Computed values

ZrTi3O8 (C222, orthorhombic), biaxially strained by +1.6% in the (010) plane
functional: DFT (r2SCAN)
mean atomic volume: 12.3 Å³/atom

TaWMo6 (Pm, monoclinic), biaxially strained by -1% in the (001) plane
functional: PET-OMAD-S (machine-learned potential)
mean atomic volume: 15.5 Å³/atom